Crystal, Symmetry, System, Method, Volume [Å³ per atom]
monoclinic HfTaSi2O8, "C2/m, monoclinic", -, PBE+D3(BJ), 12.4
tetragonal LuPb2TaO6, "P4/mmm, tetragonal", -, CHGNet 0.3.0 (machine-learned potential), 14.5
orthorhombic H2Mg2SiO5, "Imm2, orthorhombic", +1% biaxial strain in the (001) plane, MACE-MPA-0+D3(BJ) (machine-learned potential), 11.8
orthorhombic Ga3N2P, "Imm2, orthorhombic", -, PET-OMat-S (machine-learned potential), 14.4
monoclinic In4BP5, "Cm, monoclinic", -1% biaxial strain in the (001) plane, GGA-PBE, 22.6
BaSrTi2O6, P4mm, +1.5% biaxial strain in the (001) plane, CHGNet 0.3.0 (machine-learned potential), 13.0
cubic HfZn, "Pm-3m, cubic", -, r²SCAN, 17.7
rhombohedral InGaAl2O6, "R3, rhombohedral", -0.5% biaxial strain in the (0001) plane, GGA-PBE, 9.9